Calculated properties

crystal & space group & case & functional & remark & result \\
\hline
ZnS & F-43m & Cl on S's site at the Zn core of the 30° Shockley partial, Burgers vector 1/6⟨112⟩, line along ⟨110⟩, glide plane (111), core structure: glide set, unreconstructed, one defect per 15.2 Å of line & HSE06 on r2SCAN geometries & not checked against measurements; includes the potential of a charged line, which depends on the cell & Fermi level above the bulk VBM at which the defect at the core changes between charge states +1 and -1 1.98 eV \\
carborundum (SiC) & F$\bar{4}$3m, cubic & interstitial N at the core of the pure-edge Lomer dislocation with C core atoms, Burgers vector 1/2⟨110⟩, line along ⟨110⟩, glide plane (001), core structure: 5/7 ring, one defect per 12.3 Å of line & r²SCAN & not checked against measurements; the crystal between the cell's cores is strongly sheared & Fermi level above the bulk VBM at which the defect at the core changes between charge states +1 and 0 1.08 eV; Fermi level above the bulk VBM at which the defect at the core changes between charge states 0 and -1 1.58 eV; ε(+3/+1) − E$_{VBM}$ in the bulk 0.54 eV; ε(+1/0) − E$_{VBM}$ in the bulk 0.74 eV \\
gallium monophosphide (GaP) & F$\bar{4}$3m, cubic & S_P substitutional defect at a 30° Shockley partial with P core, Burgers vector 1/6⟨112⟩, line along ⟨110⟩, glide plane (111), core structure: glide set, with its core atoms paired along the line, one defect per 15.4 Å of line & r²SCAN & not checked against measurements; includes the potential of a charged line, which depends on the cell & Fermi level above the bulk VBM at which the defect at the core changes between charge states +1 and -1 0.33 eV \\
indium monophosphide (InP) & F$\bar{4}$3m, cubic & Be substituting for In at the P core of the full 60° dislocation, Burgers vector 1/2⟨110⟩, line along ⟨110⟩, glide plane (111), core structure: glide set, with a 5/7 ring and a single period, one defect per 16.7 Å of line & r²SCAN & not checked against measurements; includes the potential of a charged line, which depends on the cell & Fermi level above the bulk VBM at which the defect at the core changes between charge states +1 and -1 0.78 eV \\
gallium(III) antimonide (GaSb) & F$\bar{4}$3m, cubic & V_Ga at the Sb core of the 30° Shockley partial dislocation, Burgers vector 1/6⟨112⟩, line along ⟨110⟩, glide plane (111), core structure: glide set, with its core atoms paired along the line, one defect per 17.3 Å of line & r²SCAN & not checked against measurements & ε(0/-1) − E$_{VBM}$ in the bulk 0.06 eV; ε(-1/-2) − E$_{VBM}$ in the bulk 0.15 eV; ε(-2/-3) − E$_{VBM}$ in the bulk 0.28 eV \\
elemental silicon (Si) & Fd$\bar{3}$m, cubic & interstitial Zn in the core of the full 60° dislocation, Burgers vector 1/2⟨110⟩, line along ⟨110⟩, glide plane (111), core structure: glide set, with a 5/7 ring and its core atoms paired along the line, one defect per 15.4 Å of line & r²SCAN & not checked against measurements & ε(+2/+1) − E$_{VBM}$ in the bulk 0.03 eV; ε(+1/0) − E$_{VBM}$ in the bulk 0.40 eV \\
zinc monoxide (ZnO) & P6$_3$mc, hexagonal & Cu_Zn at a c-type screw threading dislocation, [0001] Burgers vector, [0001] line, energetically preferred core among those found, defect–defect distance along the line 10.4 Å & r²SCAN & not checked against measurements & Fermi level above the bulk VBM at which the defect at the core changes between charge states +1 and 0 0.56 eV; ε(+1/0) − E$_{VBM}$ in the bulk 0.09 eV \\
gallium mononitride (GaN) & P6$_3$mc, hexagonal & substitutional Cd on the Ga site at a pure-edge threading dislocation (b = a), Burgers vector 1/3⟨11-20⟩, line along [0001], glide plane (1-100), core structure: 8 ring, one defect per 10.4 Å of line & r²SCAN & not checked against measurements & Fermi level above the bulk VBM at which the defect at the core changes between charge states 0 and -1 0.71 eV; ε(0/-1) − E$_{VBM}$ in the bulk 0.22 eV \\